Computed values

Crystal & Space group & System & Method & Remark & Result \\
\hline
monoclinic HfO2 & P21/c & Ca on Hf's site next to a vacancy of O, charge 0, on the O site with 3 Hf at 2.04 to 2.14 Å, atom: O with 2 Hf at 1.97 to 2.06 Å and 1 Ca at 2.19 Å, 2.2 Å from the defect & HSE06 ΔSCF on r2SCAN geometries & such values missed their lab check & oxygen 1s core-electron binding energy minus its value at the same site in the defect-free lattice -0.68 eV; O 1s binding energy minus its site-averaged value in the defect-free lattice -0.94 eV \\
gas-phase ligand transfer Ti(CH$_{3}$CH(CH$_{3}$)O)4 + SiH$_{2}$Cl$_{2}$ -> Ti(CH$_{3}$CH(CH$_{3}$)O)3Cl + SiH$_{2}$ClOCH(CH$_{3}$)$_{2}$ & - & - & ωB97M-V//ωB97X-D3(BJ) & - & transmission coefficient κ (Eckart tunneling, highest TS, 100 °C) 1; transmission coefficient κ (Eckart tunneling, highest TS, 200 °C) 1; transmission coefficient κ (Eckart tunneling, highest TS, 300 °C) 1; transmission coefficient κ (Eckart tunneling, highest TS, 400 °C) 1 \\
(110) surface of germanium with every outermost atom terminated by a single hydrogen atom & - & etch step (*Ge)(*GeH)2Ge• + C2F6(g) → (*Ge)(*GeH)2GeF + CF3(CF2)(g) (the dangling bond taking F from C2F6), computational cell spanning 1.36 nm² in the surface plane & transition-state theory on r2SCAN+rVV10 & this method missed its lab check on barriers; semilocal DFT tends to lower or remove radicals' barriers & log10 reaction rate (s⁻¹ per free site, from gas, 1 Torr, 25 °C) -16.0; log10 reaction rate (s⁻¹ per free site, from gas, 1 Torr, 250 °C) -8.1; log10 reaction rate (s⁻¹ per free site, from gas, 1 Torr, 600 °C) -3.7; log10 of the rate constant in s⁻¹ for reaction from the adsorbed state at 25 °C -7.6; log10 of the rate constant in s⁻¹ for reaction from the adsorbed state at 250 °C 1.2 \\
Ge–O bond-breaking reaction between HF$_{2}$⁻ and GeF$_{3}$-OSi(OH)$_{3}$ (germanium silicate in the cluster approximation) under aqueous conditions & - & with 3 extra explicit water molecules and 1 M etchant, via an associative route & r2SCAN-D4/SMD//B3LYP-D4 & this method missed its lab check & ΔG of the product complex vs. separated reactants (25 °C) -110.0 kJ mol⁻¹ \\
α-cristobalite SiO$_{2}$(101) with a single-silanol density of 4.9 nm⁻² & - & band of the O-H stretch of hydrogen-bonded OH bonded to Si (one mode per cell) at the reacting site after the step O-SiMe3* + InMe3 → O-InMe2* + SiMe4 (earlier: SiMe3(NMe2) binds at O-H and loses NMe2 as HNMe2), cell covering 1.6 square nanometres & rev-vdW-DF2 & not checked against measurements; the product may have lower forms & out-of-plane IR intensity per cell 6.3 km/mol \\
metallic rhodium & Fm$\bar{3}$m & (001)[110] shear loading, all other σ$_{ij}$ = 0 & DFT (PBEsol) & past the first instability in r2SCAN & true stress in shear at 14% strain 23.4 GPa; true stress in shear at 17.5% strain 25.3 GPa; true stress in shear at 18.7% strain 25.6 GPa; true stress in shear at 21% strain 25.0 GPa; true stress in shear at 24.5% strain 22.6 GPa \\
reaction Mo((CH3)3CN)2(N(CH3)2)2* → Mo((CH3)3CN)2(N(CH3)2)* + N(CH3)2* on Si-terminated tetragonal MoSi2(112) precovered with 19.4 Mo per nm² & - & 1.65 nm² of surface per periodic cell & harmonic transition-state theory on r2SCAN+rVV10//rev-vdW-DF2 & the same calculation in rev-vdW-DF2 missed its lab check on clean surfaces' barriers; no saddle, as the path falls straight to the products; may be too fast, as any rise to the separated fragments isn't counted & reactive sticking coefficient at 300 °C (log10) 0.0 \\
encounter complex of RhCl(CO)$_{2}$ and SiHCl$_{3}$ en route to the oxidative-addition product RhH(SiCl$_{3}$)Cl(CO)$_{2}$ in the gas phase & - & singlet spin state & PW6B95-D3(BJ)//ωB97X-D3(BJ) & not checked against measurements & H − H(separated reactants) at 298 K -60.6 kJ mol⁻¹ \\
titanium & P6$_{3}$/mmc & freestanding 0.45-nm-thick (10$\bar{1}$1)-oriented thin film, 4 atomic layers, Ti termination top and bottom, bulk-truncated d$_{12}$ = 0.37 Å & PBEsol on rescaled r2SCAN geometries & this method missed its lab check on elements' work functions & work function 4.00 eV \\
gas-phase dissociation MoCl5(OSiMe3) → MoCl5 + OSiMe3 & - & - & r2SCAN-D4//ωB97X-D3(BJ) & not checked against measurements & D_0 2.76 eV \\
bilayer of α-In2Se3-type Al2Te3 (fourfold side down) in AbBcA BcCaB stacking & - & stacking sequence read from the bottom up, capital letters denote anions & DFT-LDA & not checked against measurements; rough, as the gap is nearly or fully closed & theoretical electronic band gap 0.01 eV \\
polar orthorhombic (Pca21) HfO2 with Gd on 6.25% of the cation sites and compensating vacancies on 1.56% of the O sites & - & clamped to the polar phase's (111) plane at +3% biaxial strain, in its own lowest orientation, one quasi-random Hf30Gd2O63 cell & DFT (PBEsol) & not checked against measurements; 4f levels left out & theoretical electronic band gap (counting any defect levels) 3.55 eV \\
freestanding ZrO$_{2}$ membrane with (101) faces and 6 cation layers, derived from the tetragonal P42/nmc polymorph & - & Miller indices based on a 3.6 × 3.6 × 5.2 Å unit cell, unpassivated, 1 Be_Zr + 1 V_O per 45 Å² cell, Be in the surface cation layer & r2SCAN+rVV10 & this method missed its lab check; the doped film is only metastable with the dopants in the middle & E(Be at site) − E(Be at mid-film), negative if favorable -1.562 eV per Be \\
gaseous SiH3Cl & - & name: chlorosilane & G0W0@ωB97X-D3(BJ)//ωB97X-D3(BJ) & - & ionization energy of occupied level 1, counted from the highest, degenerate levels grouped 11.9 eV; ionization energy of occupied level 2, counted from the highest, degenerate levels grouped 13.9 eV; ionization energy of occupied level 3, counted from the highest, degenerate levels grouped 13.9 eV; ionization energy of occupied level 4, counted from the highest, degenerate levels grouped 18.6 eV \\
the reaction MoO2Cl2* → MoO2Cl* + Cl* on Mo(110) precovered with 14.3 Al per nm² & - & 1.12 nm² cell & harmonic transition-state theory on RPBE//rev-vdW-DF2 & it may split as it lands; may be too fast, as any rise to the separated fragments isn't counted & base-10 logarithm of the forward reaction rate constant in s⁻¹ at 200 °C 10.0; base-10 logarithm of the forward reaction rate constant in s⁻¹ at 300 °C 10.5; base-10 logarithm of the forward reaction rate constant in s⁻¹ at 400 °C 10.9 \\
CH$_{2}$CCH_ads on platinum (111) & - & - & RPBE//rev-vdW-DF2 & the same calculation in rev-vdW-DF2 missed its lab check & formation energy ΔE$_{f}$ with respect to gaseous CH$_{4}$ and H$_{2}$ 3.96 eV \\
TaBr$_{5}$ adsorbed on the CH$_{3}$CH(CH$_{2}$)CH$_{3}$-precovered Al-terminated Al$_{3}$Ta(110) surface (3.6 CH$_{3}$CH(CH$_{2}$)CH$_{3}$/nm²) & - & 1.4 nm² of surface per periodic cell & optB88-vdW//rev-vdW-DF2 & the same calculation in rev-vdW-DF2 missed its lab check on clean surfaces & adsorbate binding energy (negative = attractive) -0.72 eV \\
amorphous Ga-Zn-O with Ga:Zn = 5:1 & - & O atom (bonded to 3 Ga; 3.62 Å from the defect) at interstitial H (charge -1; as a hydroxyl; nearest metals Ga at 2.5 Å, Ga at 2.5 Å, Ga at 2.5 Å, Zn at 2.6 Å and Ga at 3.2 Å) & HSE06 on r2SCAN geometries & such values missed their lab check; a learned potential made the glass; metals trap two of the electrons & ¹⁷O C_Q 6.36 MHz \\
near-interface V_Ga at HfO$_{2}$/GaN(0001) & - & in GaN, 0.9 Å from interface 1 (GaN (0001), Ga face, against HfO$_{2}$), 3 N + 1 O neighbours & TASK & one site in one model; a metastable level in HSE06; the same calculation in HSE06 missed its lab check & Fermi level position above the GaN VBM where the stable charge state changes between -1 and -2 1.08 eV \\
cubic diamond (carbon) & - & hydrogen–sulfur complex (H$_\text{i}$–S$_\text{C}$), charge state 0, Cs symmetry & HSE06 at r2SCAN's lattice & - & H–S bond length at the defect 1.278 angstrom \\
interstitial H near the polar-face SiO$_{2}$/4H-SiC interfaces, model 3 & - & 4.7 Å into the 4H-SiC from interface 2, the C face, (000-1), of 4H-SiC against SiO2, bonded to 1 C at charge +1, bonded to 3 Si at charge -1 & HISS & one site in one model; shallow levels aren't counted & equilibrium charge state for E$_{F}$ = E$_{VBM}$ of 4H-SiC 1 e; stable charge state for E$_{F}$ at the 4H-SiC conduction band minimum -1 e \\
Si dangling bond with three Si back-bonds in the near-interface region of Si(001) covered by HfSiO$_{4}$ & - & 0.6 Å into the Si from interface 1, the upper (001) face of Si against HfSiO4, total charge 0, reaction: Si-H → bare Si + H on a nearby anion & RPBE & one path at one site in one model; the end is hardly a minimum; the same calculation in HSE06 missed its lab check & activation energy for the reverse reaction, E$_{a}$,r 0.03 eV; ΔE = E$_{final}$ − E$_{initial}$ 1.71 eV \\
SiC & F-43m & Sc on Si's site at the C core of the 30° Shockley partial, Burgers vector 1/6⟨112⟩, line along ⟨110⟩, glide plane (111), core structure: glide set, with its core atoms paired along the line, one defect per 12.3 Å of line & HSE06 on r2SCAN geometries & the same calculation in r2SCAN missed its lab check in Si & segregation energy to the dislocation with E$_{F}$ at VBM + 0.53 eV, sign chosen so that positive means attraction 1.76 eV; segregation energy to the dislocation with E$_{F}$ at VBM + 2.23 eV, sign chosen so that positive means attraction 1.23 eV \\
restructured bare β-Si$_{3}$N$_{4}$(0001) surface & - & one impact of a neutral 50 eV Ar atom, incidence along the surface normal, lateral distance 1.78 Å to the N atom 0.8 Å below the top and 0.46 Å to the Si atom 1.9 Å below the top, slab temperature 0 K, at peak projectile force & RPBE on r2SCAN geometries & not checked against measurements; one trajectory, not a mean & relative potential energy (reference: substrate at rest, projectile far from the surface) 25.00 eV \\